Computed values

Q: What does r2SCAN give for Cu3Se2 (#113)?
A: The resistivity × MFP, worst axis is 26.3 ×10⁻¹⁶ Ω m² and the transport spin polarization Pt is -7 %.

Task: estimate the r2SCAN result for Ni15Zn4Zr (#123).
Answer: resistivity × MFP, worst axis 37.3 ×10⁻¹⁶ Ω m² and transport spin polarization Pt 23 %

Q: What does r2SCAN give for CS3Se2Y6 (#12)?
A: The resistivity × MFP, worst axis is 68.1 ×10⁻¹⁶ Ω m².

Task: estimate the r2SCAN result for Ge6Mn6Ti (#191).
Answer: resistivity × MFP, worst axis 31.2 ×10⁻¹⁶ Ω m² and transport spin polarization Pt 39 %

Task: estimate the r2SCAN result for Ca4P7Rh8 (#11).
Answer: resistivity × MFP, worst axis 61.8 ×10⁻¹⁶ Ω m²

Task: estimate the r²SCAN+rVV10 result for GaPtSr2 (#160).
Answer: resistivity × MFP, worst axis 19.1 ×10⁻¹⁶ Ω m²

Task: estimate the r2SCAN result for Pd9SbSn2 (#123).
Answer: resistivity × MFP, worst axis 32.7 ×10⁻¹⁶ Ω m²

Q: What does r2SCAN give for NbW4Mo3 (Pmmm)?
A: The resistivity × MFP, worst axis is 9.02 ×10⁻¹⁶ Ω m².

Q: What does r2SCAN give for Ag4RuY5 (#123)?
A: The resistivity × MFP, worst axis is 17.1 ×10⁻¹⁶ Ω m².

Q: What does r2SCAN give for PtSb5Ti10 (#97)?
A: The resistivity × MFP, worst axis is 54.7 ×10⁻¹⁶ Ω m².

Task: estimate the r2SCAN result for TiPt4In (Cmcm).
Answer: resistivity × MFP, worst axis 27.0 ×10⁻¹⁶ Ω m²

Task: estimate the r2SCAN result for BiO8Pt3 (#186).
Answer: resistivity × MFP, worst axis 298 ×10⁻¹⁶ Ω m²

Q: What does r2SCAN give for Ba2PtZn (#38)?
A: The resistivity × MFP, worst axis is 33.0 ×10⁻¹⁶ Ω m².

Q: What does r2SCAN give for Pt2Ta3V3 (#155)?
A: The resistivity × MFP, worst axis is 19.3 ×10⁻¹⁶ Ω m² and the transport spin polarization Pt is -9 %.

Task: estimate the r²SCAN+rVV10 result for AgSe8Zr4 (#166).
Answer: resistivity × MFP, worst axis 186 ×10⁻¹⁶ Ω m²

Q: What does r2SCAN give for AlGaPd (#107)?
A: The resistivity × MFP, worst axis is 25.7 ×10⁻¹⁶ Ω m².